(010) aluminium tantalate surface [Pbcn], 16.9 Å film / AM05 (remark: doubtful: it includes the strain energy of another functional's geometry) / surface energy per unit area 1.46 J m⁻²
baddeleyite (zirconium oxide), (010) surface plane, 10.5 Å film / PET-OMat-S (machine-learned potential) / surface energy per unit area 2.19 J m⁻²; vs observed: ZrO2 (monoclinic, P21/c): mean surface energy 2.9 J/m² (surface enthalpy, hydrated surface, averaged over facets, calorimetry on nanoparticles)
(100) HfSSi surface [P4/nmm], 8.8 Å film / RPBE (remark: doubtful: it includes the strain energy of another functional's geometry) / surface energy per unit area 1.40 J m⁻²
(110) ordered Hf0.5Zr0.5N surface [P4/mmm], 9.1 Å film / DFT (LDA) (remark: doubtful: it includes the strain energy of another functional's geometry) / surface energy per unit area 2.03 J m⁻²
(100) Cu2Te2Tl surface [I4/mmm], 5.9 Å film / DFT (r2SCAN) / surface energy per unit area 0.31 J m⁻²
(100) ordered InP0.2As0.8 surface [I-4m2], 4.3 Å film / DFT-PBE / surface energy per unit area 0.38 J m⁻²
(100) ordered AlP0.8As0.2 surface [I-4], 17.4 Å film / DFT-PBEsol / surface energy per unit area 1.52 J m⁻²
(11-20) ordered Ta0.5Nb0.5N surface [P-6m2], 7.4 Å film / DFT-PBE / surface energy per unit area 2.95 J m⁻²
(010) N2O2WZr surface [Pc], 15.3 Å film / PET-MAD-S 1.6 (machine-learned potential) / surface energy per unit area 0.60 J m⁻²
(10-10) wurtzite aluminium arsenide surface [P63mc], 3.5 Å film / LAK (remark: doubtful: it includes the strain energy of another functional's geometry) / surface energy per unit area 0.60 J m⁻²
(010) CaO6Sc2Zr surface [P21/c], 7.7 Å film / DFT-PBE (remark: doubtful: it includes the strain energy of another functional's geometry) / surface energy per unit area 0.69 J m⁻²
(10-10) wurtzite cadmium(II) sulfide surface [P63mc], 3.6 Å film / DFT (LDA) (remark: doubtful: it includes the strain energy of another functional's geometry) / surface energy per unit area 0.39 J m⁻²
(100) NbW2 surface [I4/mmm], 6.4 Å film / PET-OMAD-S (machine-learned potential) / surface energy per unit area 3.58 J m⁻²
(001) B20 nickel monosilicide surface, 8.9 Å film / DFT (LDA) (remark: doubtful: it includes the strain energy of another functional's geometry) / surface energy per unit area 1.36 J m⁻²
(100) layered perovskite KLaO4Ti surface, 9.5 Å film / DFT (LDA) (remark: doubtful: it includes the strain energy of another functional's geometry) / surface energy per unit area 1.10 J m⁻²
(11-20) CNNb2 surface [R-3m], 6.3 Å film / DFT-PBEsol / surface energy per unit area 2.95 J m⁻²